Simulation summary

Y₂ZnS₄ (Pnma, #62), mobile holes (h⁺) | r²SCAN with spin–orbit coupling | absolute Seebeck coefficient S(T = 900 K) at doping level N = 1e+18 cm⁻³: 690 μV K⁻¹ | absolute Seebeck coefficient S(T = 900 K) at doping level N = 1e+19 cm⁻³: 492 μV K⁻¹ | absolute Seebeck coefficient S(T = 900 K) at doping level N = 1e+20 cm⁻³: 297 μV K⁻¹ | absolute Seebeck coefficient S(T = 900 K) at doping level N = 1e+21 cm⁻³: 123 μV K⁻¹
CaCu₂F₈ (I422, #97), electrons in the conduction band | r²SCAN with spin–orbit coupling | absolute Seebeck coefficient S(T = 900 K) at doping level N = 1e+18 cm⁻³: -838 μV K⁻¹ | absolute Seebeck coefficient S(T = 900 K) at doping level N = 1e+19 cm⁻³: -645 μV K⁻¹ | absolute Seebeck coefficient S(T = 900 K) at doping level N = 1e+20 cm⁻³: -447 μV K⁻¹ | absolute Seebeck coefficient S(T = 900 K) at doping level N = 1e+21 cm⁻³: -248 μV K⁻¹
TeOF2 (P21), electrons | HSE06 with spin–orbit coupling | absolute Seebeck coefficient S(T = 900 K) at doping level N = 1e+18 cm⁻³: -737 μV K⁻¹ | absolute Seebeck coefficient S(T = 900 K) at doping level N = 1e+19 cm⁻³: -539 μV K⁻¹ | absolute Seebeck coefficient S(T = 900 K) at doping level N = 1e+20 cm⁻³: -342 μV K⁻¹ | absolute Seebeck coefficient S(T = 900 K) at doping level N = 1e+21 cm⁻³: -156 μV K⁻¹
BiInTa₂O₈ (P1̄, #2), mobile holes (h⁺) | r²SCAN with spin–orbit coupling (remark: The holes are so heavy that they may hop rather than move in bands, which the calculation assumes) | absolute Seebeck coefficient S(T = 900 K) at doping level N = 1e+18 cm⁻³: 814 μV K⁻¹ | absolute Seebeck coefficient S(T = 900 K) at doping level N = 1e+19 cm⁻³: 616 μV K⁻¹ | absolute Seebeck coefficient S(T = 900 K) at doping level N = 1e+20 cm⁻³: 417 μV K⁻¹ | absolute Seebeck coefficient S(T = 900 K) at doping level N = 1e+21 cm⁻³: 217 μV K⁻¹
YCu₂ScTe₄ (P2/m, #10), electrons in the conduction band | HSE06 with spin–orbit coupling | absolute Seebeck coefficient S(T = 900 K) at doping level N = 1e+18 cm⁻³: -50 μV K⁻¹ | absolute Seebeck coefficient S(T = 900 K) at doping level N = 1e+19 cm⁻³: -330 μV K⁻¹ | absolute Seebeck coefficient S(T = 900 K) at doping level N = 1e+20 cm⁻³: -204 μV K⁻¹ | absolute Seebeck coefficient S(T = 900 K) at doping level N = 1e+21 cm⁻³: -132 μV K⁻¹
Sr3CaSe4 (Cmmm), holes | r²SCAN with spin–orbit coupling | absolute Seebeck coefficient S(T = 900 K) at doping level N = 1e+18 cm⁻³: 657 μV K⁻¹ | absolute Seebeck coefficient S(T = 900 K) at doping level N = 1e+19 cm⁻³: 459 μV K⁻¹ | absolute Seebeck coefficient S(T = 900 K) at doping level N = 1e+20 cm⁻³: 267 μV K⁻¹ | absolute Seebeck coefficient S(T = 900 K) at doping level N = 1e+21 cm⁻³: 113 μV K⁻¹
D022 NbGa₃, electrons in the conduction band | HSE06 with spin–orbit coupling | absolute Seebeck coefficient S(T = 900 K) at doping level N = 1e+18 cm⁻³: 6 μV K⁻¹ | absolute Seebeck coefficient S(T = 900 K) at doping level N = 1e+19 cm⁻³: 6 μV K⁻¹ | absolute Seebeck coefficient S(T = 900 K) at doping level N = 1e+20 cm⁻³: 4 μV K⁻¹ | absolute Seebeck coefficient S(T = 900 K) at doping level N = 1e+21 cm⁻³: -10 μV K⁻¹
Sr6CaSn(BO3)6 (R-3), electrons | r²SCAN with spin–orbit coupling | absolute Seebeck coefficient S(T = 900 K) at doping level N = 1e+18 cm⁻³: -587 μV K⁻¹ | absolute Seebeck coefficient S(T = 900 K) at doping level N = 1e+19 cm⁻³: -389 μV K⁻¹ | absolute Seebeck coefficient S(T = 900 K) at doping level N = 1e+20 cm⁻³: -199 μV K⁻¹ | absolute Seebeck coefficient S(T = 900 K) at doping level N = 1e+21 cm⁻³: -44 μV K⁻¹
orthorhombic perovskite CaZrS₃, electrons in the conduction band | r²SCAN with spin–orbit coupling | absolute Seebeck coefficient S(T = 900 K) at doping level N = 1e+18 cm⁻³: -726 μV K⁻¹ | absolute Seebeck coefficient S(T = 900 K) at doping level N = 1e+19 cm⁻³: -528 μV K⁻¹ | absolute Seebeck coefficient S(T = 900 K) at doping level N = 1e+20 cm⁻³: -331 μV K⁻¹ | absolute Seebeck coefficient S(T = 900 K) at doping level N = 1e+21 cm⁻³: -139 μV K⁻¹
Ag₂GaAlTe₄ (I4̄, #82), electrons in the conduction band | HSE06 with spin–orbit coupling | absolute Seebeck coefficient S(T = 900 K) at doping level N = 1e+18 cm⁻³: -466 μV K⁻¹ | absolute Seebeck coefficient S(T = 900 K) at doping level N = 1e+19 cm⁻³: -285 μV K⁻¹ | absolute Seebeck coefficient S(T = 900 K) at doping level N = 1e+20 cm⁻³: -161 μV K⁻¹
Ca₇NbSi₂N₉ (P2₁/m, #11), mobile holes (h⁺) | HSE06 with spin–orbit coupling | absolute Seebeck coefficient S(T = 900 K) at doping level N = 1e+18 cm⁻³: 744 μV K⁻¹ | absolute Seebeck coefficient S(T = 900 K) at doping level N = 1e+19 cm⁻³: 545 μV K⁻¹ | absolute Seebeck coefficient S(T = 900 K) at doping level N = 1e+20 cm⁻³: 348 μV K⁻¹ | absolute Seebeck coefficient S(T = 900 K) at doping level N = 1e+21 cm⁻³: 156 μV K⁻¹
NaLi₂AsO₄ (Pmn2₁, #31), mobile holes (h⁺) | HSE06 with spin–orbit coupling (remark: The holes are so heavy that they may hop rather than move in bands, which the calculation assumes) | absolute Seebeck coefficient S(T = 900 K) at doping level N = 1e+18 cm⁻³: 895 μV K⁻¹ | absolute Seebeck coefficient S(T = 900 K) at doping level N = 1e+19 cm⁻³: 697 μV K⁻¹ | absolute Seebeck coefficient S(T = 900 K) at doping level N = 1e+20 cm⁻³: 499 μV K⁻¹ | absolute Seebeck coefficient S(T = 900 K) at doping level N = 1e+21 cm⁻³: 302 μV K⁻¹
NaCuZrS₃ (Cmcm, #63), mobile holes (h⁺) | HSE06 with spin–orbit coupling | absolute Seebeck coefficient S(T = 900 K) at doping level N = 1e+18 cm⁻³: 657 μV K⁻¹ | absolute Seebeck coefficient S(T = 900 K) at doping level N = 1e+19 cm⁻³: 461 μV K⁻¹ | absolute Seebeck coefficient S(T = 900 K) at doping level N = 1e+20 cm⁻³: 266 μV K⁻¹ | absolute Seebeck coefficient S(T = 900 K) at doping level N = 1e+21 cm⁻³: 104 μV K⁻¹
SnNb₃S₆ (P6₃22, #182), mobile holes (h⁺) | HSE06 with spin–orbit coupling | absolute Seebeck coefficient S(T = 900 K) at doping level N = 1e+18 cm⁻³: 33 μV K⁻¹ | absolute Seebeck coefficient S(T = 900 K) at doping level N = 1e+19 cm⁻³: 33 μV K⁻¹ | absolute Seebeck coefficient S(T = 900 K) at doping level N = 1e+20 cm⁻³: 33 μV K⁻¹ | absolute Seebeck coefficient S(T = 900 K) at doping level N = 1e+21 cm⁻³: 26 μV K⁻¹
Bi₂Ti₄O₁₁ (C2/m, #12), mobile holes (h⁺) | r²SCAN with spin–orbit coupling | absolute Seebeck coefficient S(T = 900 K) at doping level N = 1e+18 cm⁻³: 751 μV K⁻¹ | absolute Seebeck coefficient S(T = 900 K) at doping level N = 1e+19 cm⁻³: 552 μV K⁻¹ | absolute Seebeck coefficient S(T = 900 K) at doping level N = 1e+20 cm⁻³: 355 μV K⁻¹ | absolute Seebeck coefficient S(T = 900 K) at doping level N = 1e+21 cm⁻³: 164 μV K⁻¹
ZrRu₃C (Pm3̄m, #221), mobile holes (h⁺) | HSE06 with spin–orbit coupling | absolute Seebeck coefficient S(T = 900 K) at doping level N = 1e+18 cm⁻³: 1 μV K⁻¹ | absolute Seebeck coefficient S(T = 900 K) at doping level N = 1e+19 cm⁻³: 1 μV K⁻¹ | absolute Seebeck coefficient S(T = 900 K) at doping level N = 1e+20 cm⁻³: 1 μV K⁻¹ | absolute Seebeck coefficient S(T = 900 K) at doping level N = 1e+21 cm⁻³: 2 μV K⁻¹